First-principles data

[PBEsol ΔSCF on r²SCAN+rVV10 geometries] clean Si(111)-(2×2) adatom–rest-atom surface, Cl atom (bonded to Hf; Cl-Hf 2.30 Å) of intact adsorbed HfCl4, adsorbed at an areal density of 0.65/nm² (remark: its lab check passed, but had no case like this; the real surface's full reconstruction is left out; partly dissociated, with a bond stretched by over 18%; at best metastable, as a reacted form is lower): core-level Cl 2p3/2 binding energy (from the vacuum level of the adsorbate-free surface, calibrated to one measured line) = 204.11 eV
[PBEsol ΔSCF on r²SCAN+rVV10 geometries] Ir(111), with a quarter layer of O in fcc hollows (2×2), Cl atom (in Cl2Ga; bonded to Ga, and to Ir of the surface) of reacted GaCl3 (split into Cl2Ga (on Ir) and Cl (on Ir)), coverage 0.98 per nm² (remark: its lab check passed, but had no case like this; other products may be lower): core-level Cl 2p3/2 binding energy (from the Fermi level, calibrated to one measured line) = 198.17 eV
[r²SCAN ΔSCF on r²SCAN+rVV10 geometries] Cl/Si₀.₅Ge₀.₅(100)-(2×1) with two Cl per dimer, one on each atom, Cl atom (bonded to Si of the surface; Cl-surface Si 2.11 Å) of reacted Cl2 (split into 2 × Cl (on Si)), adsorbed at an areal density of 0.82/nm² (remark: one random arrangement of the alloy; other products may be lower): core-level Cl 2p3/2 binding energy (from the vacuum level of the adsorbate-free surface, calibrated to one measured line) = 204.71 eV
[r²SCAN ΔSCF on r²SCAN+rVV10 geometries] amorphous HfO₂ with 6.7 F atoms/nm², Cl atom (bonded to Si; one of 3 alike) of intact adsorbed SiCl4, adsorbed at an areal density of 0.84/nm² (remark: its lab check passed, but had no case like this; one small patch, and a learned potential made the glass; the surface is metastable, as it has a lower form; at best metastable, as a reacted form is lower): core-level Cl 2p3/2 binding energy (from the vacuum level of the adsorbate-free surface, calibrated to one measured line) = 206.65 eV
[RPBE ΔSCF on r²SCAN+rVV10 geometries] clean W(110), Cl atom (bonded to 3 W of the surface; one of 3 alike) of reacted InCl3 (split into In (on W) and 3 × Cl (on W)), adsorbed at an areal density of 0.88/nm² (remark: its lab check passed, but had no case like this; other products may be lower): core-level Cl 2p3/2 binding energy (from the Fermi level, calibrated to one measured line) = 199.63 eV
[HSE06 ΔSCF on r²SCAN+rVV10 geometries] clean AlN(101̄0) surface, Cl atom (in Cl2HSi; bonded to Si, and to Al of the surface) of reacted SiHCl3 (split into Cl2HSi (on Al and N) and Cl (on Al)), adsorbed at an areal density of 1.08/nm² (remark: its lab check passed, but had no case like this; other products may be lower): core-level Cl 2p3/2 binding energy (from the vacuum level of the adsorbate-free surface, calibrated to one measured line) = 205.21 eV
[RPBE ΔSCF on r²SCAN+rVV10 geometries] clean Rh(111), Cl atom (in ClGa; bonded to Ga) of reacted GaCl3 (split into ClGa (on Rh) and 2 × Cl (on Rh)), adsorbed at an areal density of 1.01/nm² (remark: its lab check passed, but had no case like this; other products may be lower; a charge-transfer final state, so the main line may lie higher): core-level Cl 2p3/2 binding energy (from the Fermi level, calibrated to one measured line) = 198.37 eV
[RPBE ΔSCF on r²SCAN+rVV10 geometries] bare (010) surface of NiSi (space group Pnma, b < a and b < c), Cl atom (bonded to Ge) of intact adsorbed GeCl4, adsorbed at an areal density of 0.89/nm² (remark: its lab check passed, but had no case like this; the thin slab distorts; the surface is metastable, as it has a lower form; partly dissociated, with a bond stretched by over 18%; at best metastable, as a reacted form is lower; a charge-transfer final state, so the main line may lie higher): core-level Cl 2p3/2 binding energy (from the Fermi level, calibrated to one measured line) = 198.65 eV
[RPBE ΔSCF on r²SCAN+rVV10 geometries] clean Au(111), Cl atom (bonded to 3 Au of the surface) of the adsorbed product of the step SiH2Cl2 → SiH2Cl* + Cl*, adsorbed at an areal density of 0.86/nm² (remark: its lab check passed, but had no case like this; the real surface's full reconstruction is left out; the product may have lower forms): core-level Cl 2p3/2 binding energy (from the Fermi level, calibrated to one measured line) = 197.51 eV
[RPBE ΔSCF on r²SCAN+rVV10 geometries] Mo(110), with half a layer of O in threefold hollows (2×1), Cl atom (in Cl4W; bonded to W, and to Mo of the surface) of reacted WCl5 (split into Cl4W (on Mo and O) and Cl (on Mo)), coverage 0.89 per nm² (remark: its lab check passed, but had no case like this; other products may be lower): core-level Cl 2p3/2 binding energy (from the Fermi level, calibrated to one measured line) = 198.90 eV
[PBEsol ΔSCF on r²SCAN+rVV10 geometries] (2×2)-O/Ru(0001) (0.25 ML, hcp hollow), Cl atom (bonded to Si; one of 2 alike) of intact adsorbed SiMeCl3, adsorbed at an areal density of 0.99/nm² (remark: its lab check passed, but had no case like this; at best metastable, as a reacted form is lower; the hole is probably overscreened in this small cell; a charge-transfer final state, so the main line may lie higher): core-level Cl 2p3/2 binding energy (from the Fermi level, calibrated to one measured line) = 200.31 eV